DFT results

Zr3Te2S2Se2 (Cm) by r2SCAN+rVV10 (remark: doubtful: the cell and its end members may not have kept one structure) → Zr3S4Se2–Zr3Te4Se2 mixing energy (Cm endmembers as reference) 11.52 meV per atom